Relaxed structures from a DFT study of these cases:
- a 2-atom Ir cluster on Si(100)-(2×1), with one Cl on each dimer atom
- a single Ir adatom on Si(100)-(2×1), with one Cl on each dimer atom
- a 3-atom Ir cluster on Si(100)-(2×1), with one Cl on each dimer atom

They can include metastable forms and reference structures, such as a clean host or a free molecule. Learned potentials proposed many of the starting structures, and made any amorphous part.

A slab (Cl8H16Ir2Si56), relaxed in r2SCAN+rVV10 with the first 32 atoms held:
82
Lattice="10.8715 0 0 0 10.8715 0 0 0 29.4" pbc="T T F"
H 0.806 0.807 2.004
H 6.24 0.805 2
H 1.913 1.914 2.004
H 7.35 1.915 2
H 3.524 3.525 2.004
H 8.958 3.523 2
H 4.631 4.632 2.004
H 10.068 4.633 2
H 0.804 6.241 2
H 6.241 6.242 2.004
H 1.914 7.351 2
H 7.349 7.35 2.004
H 3.522 8.959 2
H 8.959 8.96 2.004
H 4.632 10.069 2
H 10.066 10.068 2.004
Si 0 0.001 2.927
Si 5.436 0.001 2.927
Si 2.718 2.719 2.927
Si 8.154 2.719 2.927
Si 0 5.437 2.927
Si 5.436 5.437 2.927
Si 2.718 8.155 2.927
Si 8.154 8.155 2.927
Si 4.077 1.36 4.286
Si 9.513 1.36 4.286
Si 1.359 4.078 4.286
Si 6.795 4.078 4.286
Si 4.077 6.796 4.286
Si 9.513 6.796 4.286
Si 1.359 9.514 4.286
Si 6.795 9.514 4.286
Si 8.122 0.035 5.626
Si 5.412 2.721 5.616
Si 2.683 5.471 5.626
Si 10.869 8.18 5.616
Si 10.861 2.73 5.674
Si 8.2 5.391 5.655
Si 5.432 8.159 5.655
Si 2.754 10.836 5.673
Si 4.046 4.097 6.921
Si 6.822 6.771 6.931
Si 9.497 9.546 6.924
Si 1.367 1.353 6.976
Si 6.724 1.351 6.993
Si 1.366 6.867 6.995
Si 9.534 4.055 7.114
Si 4.103 9.488 7.106
Si 5.473 5.386 8.25
Si 2.805 2.658 8.33
Si 8.209 8.117 8.251
Si 0.061 10.79 8.334
Si 8.086 2.585 8.42
Si 0.136 5.5 8.424
Si 2.751 8.094 8.48
Si 5.498 10.839 8.479
Si 9.342 1.095 9.678
Ir 0.591 2.131 9.748
Si 6.749 4.085 9.732
Si 1.629 4.244 9.678
Si 4.2 6.683 9.719
Si 9.509 6.843 9.736
Si 6.91 9.39 9.717
Si 4.119 1.364 9.784
Ir 9.256 4.335 9.775
Si 1.358 9.476 9.785
Si 2.114 0.61 10.747
Si 5.993 7.598 10.899
Si 5.03 3.148 11.019
Si 3.384 4.919 11.046
Si 7.715 5.878 11.018
Si 10.445 8.566 11.019
Si 8.67 10.209 11.046
Si 10.352 3.202 11.377
Cl 2.229 0.498 12.81
Cl 5.407 8.181 12.791
Cl 5.59 2.627 12.928
Cl 0.093 8.015 12.932
Cl 2.845 5.394 12.974
Cl 8.189 10.731 12.977
Cl 7.952 5.64 13.057
Cl 10.494 3.005 13.375

A slab (Cl8H16Ir2Si56), relaxed in PBEsol with the first 32 atoms held:
82
Lattice="10.8715 0 0 0 10.8715 0 0 0 29.4" pbc="T T F"
H 0.806 0.807 2.004
H 6.24 0.805 2
H 1.913 1.914 2.004
H 7.35 1.915 2
H 3.524 3.525 2.004
H 8.958 3.523 2
H 4.631 4.632 2.004
H 10.068 4.633 2
H 0.804 6.241 2
H 6.241 6.242 2.004
H 1.914 7.351 2
H 7.349 7.35 2.004
H 3.522 8.959 2
H 8.959 8.96 2.004
H 4.632 10.069 2
H 10.066 10.068 2.004
Si 0 0.001 2.927
Si 5.436 0.001 2.927
Si 2.718 2.719 2.927
Si 8.154 2.719 2.927
Si 0 5.437 2.927
Si 5.436 5.437 2.927
Si 2.718 8.155 2.927
Si 8.154 8.155 2.927
Si 4.077 1.36 4.286
Si 9.513 1.36 4.286
Si 1.359 4.078 4.286
Si 6.795 4.078 4.286
Si 4.077 6.796 4.286
Si 9.513 6.796 4.286
Si 1.359 9.514 4.286
Si 6.795 9.514 4.286
Si 8.115 0.042 5.62
Si 5.403 2.729 5.61
Si 2.678 5.475 5.62
Si 10.862 8.188 5.611
Si 10.858 2.732 5.667
Si 8.205 5.386 5.651
Si 5.433 8.157 5.655
Si 2.753 10.838 5.676
Si 4.035 4.1 6.917
Si 6.825 6.763 6.928
Si 9.487 9.554 6.917
Si 1.359 1.357 6.976
Si 6.71 1.35 6.979
Si 1.367 6.877 6.979
Si 9.536 4.053 7.11
Si 4.103 9.486 7.103
Si 5.478 5.371 8.246
Si 8.216 8.11 8.246
Si 2.816 2.653 8.334
Si 0.061 10.775 8.335
Si 8.085 2.569 8.402
Si 0.148 5.502 8.402
Si 2.755 8.086 8.47
Si 5.503 10.832 8.47
Si 9.336 1.087 9.677
Ir 0.597 2.12 9.668
Si 6.753 4.063 9.722
Si 1.635 4.25 9.672
Ir 9.259 4.328 9.732
Si 4.202 6.672 9.706
Si 9.525 6.834 9.721
Si 6.915 9.385 9.706
Si 4.131 1.355 9.781
Si 1.36 9.458 9.78
Si 2.103 0.613 10.705
Si 6.012 7.575 10.879
Si 5.03 3.141 11.018
Si 3.395 4.913 11.042
Si 7.728 5.861 10.989
Si 10.446 8.559 11.018
Si 8.673 10.193 11.041
Si 10.386 3.2 11.323
Cl 2.2 0.517 12.772
Cl 5.457 8.127 12.792
Cl 5.552 2.639 12.947
Cl 0.081 8.037 12.945
Cl 2.886 5.405 12.977
Cl 7.974 5.623 13.029
Cl 8.175 10.699 12.976
Cl 10.58 3.017 13.325

A slab (Cl8H16Ir2Si56), relaxed in rev-vdW-DF2 with the first 32 atoms held:
82
Lattice="10.8715 0 0 0 10.8715 0 0 0 29.4" pbc="T T F"
H 0.806 0.807 2.004
H 6.24 0.805 2
H 1.913 1.914 2.004
H 7.35 1.915 2
H 3.524 3.525 2.004
H 8.958 3.523 2
H 4.631 4.632 2.004
H 10.068 4.633 2
H 0.804 6.241 2
H 6.241 6.242 2.004
H 1.914 7.351 2
H 7.349 7.35 2.004
H 3.522 8.959 2
H 8.959 8.96 2.004
H 4.632 10.069 2
H 10.066 10.068 2.004
Si 0 0.001 2.927
Si 5.436 0.001 2.927
Si 2.718 2.719 2.927
Si 8.154 2.719 2.927
Si 0 5.437 2.927
Si 5.436 5.437 2.927
Si 2.718 8.155 2.927
Si 8.154 8.155 2.927
Si 4.077 1.36 4.286
Si 9.513 1.36 4.286
Si 1.359 4.078 4.286
Si 6.795 4.078 4.286
Si 4.077 6.796 4.286
Si 9.513 6.796 4.286
Si 1.359 9.514 4.286
Si 6.795 9.514 4.286
Si 8.121 0.035 5.637
Si 5.408 2.725 5.625
Si 2.684 5.47 5.637
Si 10.866 8.183 5.625
Si 10.866 2.725 5.68
Si 8.2 5.391 5.668
Si 5.432 8.159 5.665
Si 2.754 10.836 5.681
Si 4.047 4.098 6.948
Si 9.492 9.544 6.948
Si 1.369 1.351 6.996
Si 6.719 1.353 7.006
Si 6.82 6.77 6.953
Si 1.366 6.871 7.006
Si 9.539 4.051 7.13
Si 4.102 9.489 7.122
Si 5.474 5.388 8.285
Si 8.203 8.116 8.285
Si 8.081 2.6 8.438
Si 2.798 2.661 8.361
Si 0.119 5.51 8.438
Si 0.058 10.792 8.36
Si 2.745 8.097 8.503
Si 5.494 10.845 8.503
Si 9.331 1.107 9.708
Si 1.612 4.26 9.709
Si 4.113 1.362 9.822
Ir 0.583 2.136 9.829
Si 6.745 4.088 9.784
Si 4.19 6.688 9.752
Si 9.503 6.845 9.784
Si 6.902 9.4 9.752
Si 1.357 9.477 9.822
Ir 9.251 4.34 9.867
Si 2.119 0.6 10.811
Si 5.971 7.619 10.948
Si 5.018 3.148 11.068
Si 3.369 4.928 11.09
Si 7.693 5.897 11.086
Si 10.443 8.572 11.067
Si 8.663 10.222 11.089
Si 10.368 3.224 11.482
Cl 5.358 8.233 12.838
Cl 2.267 0.451 12.883
Cl 5.571 2.628 12.995
Cl 2.823 5.416 13.029
Cl 0.091 8.017 12.994
Cl 8.174 10.768 13.028
Cl 7.927 5.663 13.141
Cl 10.551 3.042 13.496

A slab (Cl8H16Ir3Si56, net moment 1 μB), relaxed in r2SCAN+rVV10 with the first 32 atoms held:
83
Lattice="10.8715 0 0 0 10.8715 0 0 0 29.4" pbc="T T F"
H 0.806 0.807 2.004
H 6.24 0.805 2
H 1.913 1.914 2.004
H 7.35 1.915 2
H 3.524 3.525 2.004
H 8.958 3.523 2
H 4.631 4.632 2.004
H 10.068 4.633 2
H 0.804 6.241 2
H 6.241 6.242 2.004
H 1.914 7.351 2
H 7.349 7.35 2.004
H 3.522 8.959 2
H 8.959 8.96 2.004
H 4.632 10.069 2
H 10.066 10.068 2.004
Si 0 0.001 2.927
Si 5.436 0.001 2.927
Si 2.718 2.719 2.927
Si 8.154 2.719 2.927
Si 0 5.437 2.927
Si 5.436 5.437 2.927
Si 2.718 8.155 2.927
Si 8.154 8.155 2.927
Si 4.077 1.36 4.286
Si 9.513 1.36 4.286
Si 1.359 4.078 4.286
Si 6.795 4.078 4.286
Si 4.077 6.796 4.286
Si 9.513 6.796 4.286
Si 1.359 9.514 4.286
Si 6.795 9.514 4.286
Si 0.01 2.687 5.633
Si 5.418 2.735 5.626
Si 8.184 5.41 5.628
Si 2.711 5.461 5.648
Si 5.43 8.169 5.646
Si 10.823 8.22 5.637
Si 8.13 0.016 5.655
Si 2.758 10.828 5.662
Si 6.832 6.805 6.921
Si 1.362 1.32 6.967
Si 6.734 1.371 7.002
Si 9.542 4.039 6.986
Si 4.086 4.094 6.991
Si 1.389 6.94 6.955
Si 4.112 9.502 7.1
Si 9.467 9.545 7.053
Si 0.309 5.327 8.154
Si 2.758 2.652 8.303
Si 5.531 5.448 8.284
Si 8.237 2.488 8.399
Si 8.158 8.069 8.366
Si 0.101 10.779 8.391
Si 5.465 0.018 8.469
Si 2.747 8.104 8.46
Ir 9.478 4.435 9.48
Ir 0.408 2.006 9.677
Si 1.488 4.102 9.732
Si 4.114 6.659 9.692
Si 6.786 9.4 9.708
Si 4.018 1.335 9.769
Si 1.323 9.383 9.808
Si 9.188 0.948 9.915
Si 7.067 4.734 9.934
Si 9.17 6.703 10.059
Ir 7.472 2.61 10.624
Si 1.969 0.585 10.732
Si 5.09 3.012 11.038
Si 3.375 4.824 10.971
Si 5.517 7.96 11.001
Si 10.432 8.397 11.036
Si 8.593 9.95 11.107
Si 9.793 2.951 11.253
Si 7.261 6.493 11.468
Cl 4.535 8.952 12.517
Cl 1.974 0.635 12.793
Cl 2.955 5.34 12.921
Cl 0.167 7.957 12.956
Cl 5.266 2.52 13.059
Cl 8.117 10.435 13.057
Cl 10.156 3.131 13.237
Cl 7.591 5.924 13.409

A slab (Cl8H16Ir3Si56), relaxed in PBEsol with the first 32 atoms held:
83
Lattice="10.8715 0 0 0 10.8715 0 0 0 29.4" pbc="T T F"
H 0.806 0.807 2.004
H 6.24 0.805 2
H 1.913 1.914 2.004
H 7.35 1.915 2
H 3.524 3.525 2.004
H 8.958 3.523 2
H 4.631 4.632 2.004
H 10.068 4.633 2
H 0.804 6.241 2
H 6.241 6.242 2.004
H 1.914 7.351 2
H 7.349 7.35 2.004
H 3.522 8.959 2
H 8.959 8.96 2.004
H 4.632 10.069 2
H 10.066 10.068 2.004
Si 0 0.001 2.927
Si 5.436 0.001 2.927
Si 2.718 2.719 2.927
Si 8.154 2.719 2.927
Si 0 5.437 2.927
Si 5.436 5.437 2.927
Si 2.718 8.155 2.927
Si 8.154 8.155 2.927
Si 4.077 1.36 4.286
Si 9.513 1.36 4.286
Si 1.359 4.078 4.286
Si 6.795 4.078 4.286
Si 4.077 6.796 4.286
Si 9.513 6.796 4.286
Si 1.359 9.514 4.286
Si 6.795 9.514 4.286
Si 8.127 0.019 5.644
Si 0.019 2.684 5.626
Si 5.413 2.742 5.618
Si 8.196 5.397 5.63
Si 2.691 5.474 5.647
Si 5.434 8.167 5.631
Si 10.814 8.23 5.636
Si 2.757 10.827 5.668
Si 6.845 6.81 6.901
Si 1.344 1.315 6.976
Si 6.738 1.375 6.98
Si 9.559 4.02 6.992
Si 4.07 4.102 6.968
Si 1.372 6.949 6.964
Si 4.123 9.489 7.087
Si 9.459 9.558 7.05
Si 0.34 5.32 8.194
Si 5.507 5.471 8.244
Si 2.77 2.644 8.285
Si 8.24 2.45 8.392
Si 8.181 8.054 8.355
Si 0.068 10.796 8.412
Si 5.502 10.862 8.431
Si 2.753 8.111 8.453
Ir 9.437 4.412 9.439
Si 4.02 1.274 9.701
Ir 0.397 2.039 9.657
Si 1.555 4.091 9.736
Si 4.126 6.673 9.688
Si 6.827 9.401 9.7
Si 7.069 4.779 9.847
Si 1.342 9.408 9.794
Si 9.178 0.975 9.98
Si 9.211 6.678 10.023
Si 1.965 0.622 10.707
Ir 7.537 2.695 10.677
Si 5.145 3.01 10.768
Si 3.452 4.802 10.959
Si 5.544 7.97 10.991
Si 10.483 8.368 11.003
Si 8.644 9.906 11.11
Si 9.853 3.025 11.292
Si 7.29 6.503 11.43
Cl 4.572 8.939 12.53
Cl 6.027 2.237 12.615
Cl 2.088 0.677 12.771
Cl 0.217 7.905 12.923
Cl 3.162 5.209 12.962
Cl 8.182 10.269 13.092
Cl 10.421 3.286 13.231
Cl 7.587 5.885 13.369

A slab (Cl8H16Ir3Si56, net moment 1 μB), relaxed in rev-vdW-DF2 with the first 32 atoms held:
83
Lattice="10.8715 0 0 0 10.8715 0 0 0 29.4" pbc="T T F"
H 0.806 0.807 2.004
H 6.24 0.805 2
H 1.913 1.914 2.004
H 7.35 1.915 2
H 3.524 3.525 2.004
H 8.958 3.523 2
H 4.631 4.632 2.004
H 10.068 4.633 2
H 0.804 6.241 2
H 6.241 6.242 2.004
H 1.914 7.351 2
H 7.349 7.35 2.004
H 3.522 8.959 2
H 8.959 8.96 2.004
H 4.632 10.069 2
H 10.066 10.068 2.004
Si 0 0.001 2.927
Si 5.436 0.001 2.927
Si 2.718 2.719 2.927
Si 8.154 2.719 2.927
Si 0 5.437 2.927
Si 5.436 5.437 2.927
Si 2.718 8.155 2.927
Si 8.154 8.155 2.927
Si 4.077 1.36 4.286
Si 9.513 1.36 4.286
Si 1.359 4.078 4.286
Si 6.795 4.078 4.286
Si 4.077 6.796 4.286
Si 9.513 6.796 4.286
Si 1.359 9.514 4.286
Si 6.795 9.514 4.286
Si 0.014 2.683 5.643
Si 5.415 2.738 5.633
Si 8.184 5.41 5.64
Si 10.817 8.225 5.644
Si 8.129 0.016 5.664
Si 2.709 5.462 5.658
Si 5.433 8.168 5.659
Si 2.76 10.826 5.672
Si 6.837 6.806 6.947
Si 1.367 1.32 6.988
Si 6.727 1.37 7.015
Si 9.544 4.035 7.004
Si 4.086 4.097 7.008
Si 1.39 6.95 6.966
Si 4.116 9.504 7.12
Si 9.464 9.547 7.074
Si 0.321 5.326 8.175
Si 2.765 2.654 8.331
Si 5.53 5.447 8.314
Si 8.237 2.48 8.416
Si 8.166 8.067 8.405
Si 0.104 10.775 8.42
Si 5.468 0.022 8.499
Si 2.748 8.105 8.486
Ir 9.478 4.444 9.518
Ir 0.401 2.015 9.719
Si 4.109 6.659 9.731
Si 4.02 1.336 9.811
Si 1.498 4.111 9.773
Si 1.329 9.382 9.85
Si 6.788 9.405 9.75
Si 9.179 0.934 9.952
Si 7.059 4.741 9.981
Si 9.175 6.711 10.118
Ir 7.463 2.6 10.662
Si 1.971 0.588 10.781
Si 3.378 4.827 11.027
Si 5.504 7.973 11.046
Si 5.09 3.009 11.096
Si 10.45 8.396 11.099
Si 8.593 9.941 11.171
Si 9.782 2.961 11.313
Si 7.253 6.507 11.526
Cl 4.512 8.978 12.566
Cl 1.981 0.626 12.857
Cl 2.936 5.355 12.986
Cl 0.189 7.957 13.033
Cl 5.254 2.504 13.131
Cl 8.108 10.441 13.131
Cl 10.164 3.15 13.309
Cl 7.565 5.927 13.483
